Computed values

Compound & Case & Theory & Remark & Result \\
\hline
Al(N(CH3)2) adsorbed on W(110) & - & optB88-vdW//rev-vdW-DF2 & the same calculation in rev-vdW-DF2 missed its lab check & formation energy relative to Al(s), CH$_{4}$(g), NH$_{3}$(g) and H$_{2}$(g) -0.10 eV \\
amorphous phase of In-Ga-Zn-O with 2:1:1 cation stoichiometry & Zn atom (bonded to 4 O at 1.97 to 2.11 Å), no defects, quench #3 & r2SCAN with semicore states & such values missed their lab check; a learned potential made the glass & ⁶⁷Zn NMR quadrupolar coupling parameter C_Q 13.7 MHz \\